formula, space group, case, method, remark, result
BaSr2Sc6Zr6Sb6S3, "Immm, orthorhombic", -, PBEsol, -, formation energy from the elements -1.11 eV per atom
La3Ge2Si, "Cmcm, orthorhombic", (0 2 1)-oriented surface, r2SCAN, "on (021), next to La and Si, at a higher saddle than the lowest, with the bond at 1.83 Å", TS energy for N2 bond scission calculated with the r2SCAN meta-GGA -0.42 eV